DFT results

Crystal  System  Method  Energy relative to the Pm-3m phase [meV/atom]
cubic KTO  P4mm starting geometry  PET-OMat-S (machine-learned potential)  0.00